First-principles data

## Sr3Ir (Pnma, orthorhombic)
optB86b-vdW results
formation energy per atom: -0.2 eV/atom

## LaRh3Sb2 (C2/m, monoclinic)
r²SCAN results
volume: 20 Å³ per atom

## Be2Ge2As3P (C2, monoclinic), B replacing P (BP)
the study of a defect (r²SCAN, against HSE06's band edges) results
ΔHf of the defect at EF = E_VBM + Eg/2 in its most favorable growth limit: 2.45 eV
defect formation energy at mid-gap on the lowest-energy site under the most favorable growth conditions: 2.45 eV

## Zr7Pd3(10-10) (P6_3mc, hexagonal)
RPBE results
ΔE_ads(CO) at the RPBE level: -2.49 eV

## CaGeO3 perovskite (Pnma, orthorhombic), Co interstitial defect (Co_i)
the study of a defect (r²SCAN, against HSE06's band edges) results
ΔHf of the defect at EF = E_VBM + Eg/2 in its most favorable growth limit: 2.75 eV
ΔEf of the interstitial (EF at mid-gap, μ of the pure element): 2.75 eV

## Y2HfS5 (Pnma, orthorhombic)
r²SCAN+rVV10 results
volumetric mass density: 5.36 g/cm³
energy above the lowest-energy combination of other phases: -13 meV/atom
cohesive energy per atom: 6.05 eV/atom

## LiNi3O4 (P-1, triclinic)
r²SCAN results
calculated bandgap: 0.0 eV

## CaLa5Sn3 (Pnma)
r²SCAN results
surface energy for the energetically favored orientation and termination: 0.71 J m⁻²

## Ga2Si2O7 (P2_1/c, monoclinic)
G0W0 with spin-orbit coupling results
calculated bandgap: 7.1 eV

## SrPdGa2 (Cmcm), (041) surface
r²SCAN results
γ_surf: 0.8 J m⁻²

## MgAl2GeN4 (Pmn21)
derived from HSE06, and from the study of doping limits (r²SCAN+rVV10, against HSE06's band edges) results
energy difference between the n-type and p-type doping limits: 1.20 eV

## Hf3Zn3N (Fd-3m, cubic), He interstitial defect (He_i)
r²SCAN results
interstitial helium binding energy: -3.02 eV
change in cell volume induced by one extra helium atom: 8.5 Å^3
change in total cell magnetisation on addition of one helium atom: 0.00 Bohr magnetons

## Rb3W2N5 (I4_1, tetragonal)
r²SCAN results
formation energy per atom: -0.6 eV/atom

## NaCaYF6 (P3, trigonal)
HSE results
calculated bandgap: 10.0 eV

## ScIr3B2 (P6/mmm)
r²SCAN results
volume: 13 Å³ per atom

## YInS3 (P2_1/m, monoclinic), neutral vacancy on the S sublattice (VS), S-rich
HSE06+D3 results
energy of formation: 2.4 eV

## SrUF6 (Fm-3m)
r²SCAN+rVV10 results
volume: 24 Å³ per atom

## ZrPdGa2 (Cmcm), interstitial H
r²SCAN results
change in total cell magnetisation on addition of one hydrogen atom: 0.00 Bohr magnetons

## Ti6Ga2N (P-3m1)
r²SCAN results
max. atomic moment: 0.22 Bohr magnetons
magnetic polarization J: 0.00 T
magnitude of the spin polarisation P at the Fermi energy: 0.00 %
lowest energy among non-FM spin configurations, referenced to FM: -4 meV per magnetic atom

## Bi12In3TiO28 (P1, triclinic)
r²SCAN results
remark: the magnetic order is undecided
max. atomic moment: 0.20 Bohr magnetons
magnetic polarization J: 0.00 T
lowest energy among non-FM spin configurations, referenced to FM: 0.0 meV per magnetic atom

## SrMo2O5(SeO3)2(100) (P-1, triclinic)
r²SCAN results
γ_surf: 0.1 J m⁻²

## Li2Au4In3(100) (C2/m, monoclinic)
r²SCAN results
work function: 3.9 eV

## CoCN2 (P6_3/mmc, hexagonal), B interstitial defect (B_i)
r²SCAN results
remark: with the framework broken
interstitial boron binding energy: -1.62 eV

## LaSbOTe2 (P4/nmm)
HSE results
calculated Eg^dir: 0.06 eV
calculated Eg (with SOC): 0.00 eV